Simulation summary

Formula	Symmetry	System	Method	Remark	Result
L12 Pd3Sn	Pm-3m	Ti on the Sn site, 1 in 8	PBEsol	-	substitutional energy -0.6 eV
Mo3B2	P4/mbm	Mg on the Mo site (6-fold site), 16.7% Mg	vdW-DF-cx	-	mean density of states in a window of roughly ±0.4 eV centred on EF 0.349 states/eV per atom
Cs2AgPbBr5Cl	I4mm	-	PBEsol	-	ρ 5.019 g cm⁻³; avg. NN distance rNN 2.918 Å; length of lattice vector a 7.866 Å; c 10.86 Å; mean bond length at the Cl site for 2-fold coordination 2.655 Å; mean bond length at the Br site for 2-fold coordination 2.781 Å
Mg8Ga(001) surface	I4/mmm	8.8 Å film	SOGGA	doubtful: it includes the strain energy of another functional's geometry	surface energy σ 0.9 J m⁻²
B19 TiPd	Pmma	(100) surface, 6.8 Å film	HSE06	-	mean density of states in a window of roughly ±0.2 eV centred on EF 0.919 states/eV per atom
CrTi2ZrN4	P4/mmm	-	r2SCAN+rVV10	-	mean density of states in a window of roughly ±0.4 eV centred on EF 0.408 states/eV per atom; spin polarization near the Fermi level 3.62 %; highest spin magnetic moment among all atomic sites 2.679 μ_B
LiCaGaF6	P312	(11-20) surface, 10.2 Å film	r2SCAN+D3(BJ)-ATM+SOC	-	computed Eg (direct) 6.166 eV
ScCoCuIn(110) surface	F-43m	8.8 Å film	MACE-MPA-0 (machine-learned potential)	-	surface energy σ 1.2 J m⁻²